Formula  Case  Functional  Remark  Result
Te-doped InGaZnO₄ (R3m, 11.1% of In sites substituted, 1.4×10²¹ cm⁻³)  gallium and zinc occupying different crystal layers, neutral dopant superlattice, r2SCAN cell parameters of the undoped host, site symmetry m (Cs), SOC excluded  TASK on r2SCAN geometries  not checked against measurements; another form is close in energy, and other methods may prefer it  εF − εc for the undoped host with a jellium background at matched electron concentration 1.262 eV
AlP (F-43m) with Sn on 3.12% of the Al sites (7.6×10²⁰ cm⁻³)  periodic array of neutral dopants, at the undoped r2SCAN lattice, no spin-orbit coupling  DFT (r2SCAN)  not checked against measurements  εF − εc for the undoped host with a jellium background at matched electron concentration 0.353 eV
ZnTe (space group F-43m) doped with Br to 1.1×10²¹ cm⁻³ (6.25% substitution of Te)  without spin-orbit coupling, r2SCAN+rVV10 cell size and shape kept as before doping, periodically spaced neutral dopants  LAK on r2SCAN geometries  not checked against measurements  penetration of the Fermi level into the rigid conduction band of the undoped host filled with as many electrons 0.572 eV; rigid-band DOS at EF of the host at the same n-type carrier concentration 8.3e+21 per eV per cm³
bulk InN (P63mc) in which oxygen occupies 6.25% of the nitrogen positions (impurity density 2.0×10²¹ cm⁻³)  periodic charge-neutral doping, pristine r2SCAN lattice constants, SOC not included  HSE06 on r2SCAN geometries  not checked against measurements  εF − εc for the undoped host with a jellium background at matched electron concentration 2.175 eV
Sb_Ti-doped TiO₂ anatase (I41/amd) at 1.56% Ti-site occupancy (4.6×10^20 cm^-3)  periodic charge-neutral doping, pristine r2SCAN lattice constants, SOC not included  LAK on r2SCAN geometries  not checked against measurements  penetration of the Fermi level into the rigid conduction band of the undoped host filled with as many electrons 0.206 eV; rigid-band DOS at EF of the host at the same n-type carrier concentration 3.7e+21 per eV per cm³
Cl_O-doped Zn₂SnO₄ (P₄₁₂₂) at 1.56% O-site occupancy, 7.7×10²⁰ cm⁻³  periodic array of neutral dopants, site beside 3 Zn and 1 Sn, at the undoped r2SCAN lattice, no spin-orbit coupling  TASK on r2SCAN geometries  not checked against measurements  penetration of the Fermi level into the rigid conduction band of the undoped host filled with as many electrons 0.888 eV; rigid-band DOS at EF of the host at the same n-type carrier concentration 1.6e+21 per eV per cm³
AlN (P63mc) with O on 2.78% of the N sites (1.3×10²¹ cm⁻³)  periodic array of neutral dopants, at the undoped r2SCAN lattice, no spin-orbit coupling  LAK on r2SCAN geometries  not checked against measurements  penetration of the Fermi level into the rigid conduction band of the undoped host filled with as many electrons 0.853 eV; rigid-band DOS at EF of the host at the same n-type carrier concentration 8.4e+21 per eV per cm³
Zr_Zn-doped Zn₂SnO₄ (P₄₁₂₂) at 3.12% Zn-site occupancy, 7.7×10²⁰ cm⁻³  ordered array of neutral impurities, 6 nearest-neighbor O, pure host's r2SCAN lattice, local symmetry 2, spin-orbit coupling neglected  LAK on r2SCAN geometries  not checked against measurements; another form is close in energy, and other methods may prefer it  height of the Fermi level above the conduction band bottom 1.341 eV
Se-substituted BP (F-43m, 1.56% Se occupancy on the P site, 6.7×10²⁰ cm⁻³)  periodic charge-neutral doping, pristine r2SCAN lattice constants, SOC not included  TASK on r2SCAN geometries  not checked against measurements  penetration of the Fermi level into the rigid conduction band of the undoped host filled with as many electrons 0.199 eV; rigid-band DOS at EF of the host at the same n-type carrier concentration 4.9e+21 per eV per cm³
cubic In₂O₃ (space group Ia-3) in which Ge replaces 1.56% of the In atoms (4.8×10²⁰ cm⁻³)  ordered array of neutral impurities, 6 nearest-neighbor O, pure host's r2SCAN lattice, local symmetry -3, spin-orbit coupling neglected  LAK on r2SCAN geometries  not checked against measurements; another form is close in energy, and other methods may prefer it  height of the Fermi level above the conduction band bottom 0.814 eV
Se_P-doped InAlP₂ (P-4m2) at 6.25% site fraction, 1.4×10²¹ Se/cm³  periodically doped ordered alloy, neutral impurities, r2SCAN cell parameters from before doping, excluding SOC  HSE06 on r2SCAN geometries  not checked against measurements; the sampled k-points may miss some valleys  height of the Fermi level above the conduction band bottom 0.421 eV
Ge-substituted AlP (F-43m, 3.12% Ge occupancy on the Al site, 7.6×10²⁰ cm⁻³)  periodic charge-neutral doping, pristine r2SCAN lattice constants, SOC not included  TASK on r2SCAN geometries  not checked against measurements; dopant states pin the Fermi level, so the carrier count is an estimate  penetration of the Fermi level into the rigid conduction band of the undoped host filled with as many electrons 0.125 eV; rigid-band DOS at EF of the host at the same n-type carrier concentration 1.6e+21 per eV per cm³
bulk GaN (P63mc) in which titanium occupies 2.78% of the gallium positions (impurity density 1.2×10²¹ cm⁻³)  neutral dopant array, unrelaxed cell (undoped r2SCAN lattice), site symmetry m, SOC off  DFT (r2SCAN)  not checked against measurements; another form is close in energy, and other methods may prefer it; dopant states pin the Fermi level, so the carrier count is an estimate  penetration of the Fermi level into the rigid conduction band of the undoped host filled with as many electrons 0.536 eV; rigid-band DOS at EF of the host at the same n-type carrier concentration 6.7e+20 per eV per cm³
α-Ga₂O₃:Ge (R-3c) with Ge_Ga on 6.25% of Ga sites, 2.6×10²¹ cm⁻³  periodic charge-neutral doping, pristine r2SCAN lattice constants, SOC not included  TASK on r2SCAN geometries  not checked against measurements  height of the Fermi level above the conduction band bottom 1.637 eV
SnO2 (P42/mnm) with P on 2.08% of the Sn sites (5.7×10²⁰ cm⁻³)  periodic array of neutral dopants, at the undoped r2SCAN lattice, no spin-orbit coupling  DFT (r2SCAN)  not checked against measurements  penetration of the Fermi level into the rigid conduction band of the undoped host filled with as many electrons 0.899 eV; rigid-band DOS at EF of the host at the same n-type carrier concentration 1.2e+21 per eV per cm³
AlN in the P63mc structure containing 6.7×10²⁰ oxygen impurities per cubic centimeter on 1.39% of the nitrogen lattice positions  periodic charge-neutral doping, pristine r2SCAN lattice constants, SOC not included  TASK on r2SCAN geometries  not checked against measurements  penetration of the Fermi level into the rigid conduction band of the undoped host filled with as many electrons 0.718 eV; rigid-band DOS at EF of the host at the same n-type carrier concentration 2.6e+21 per eV per cm³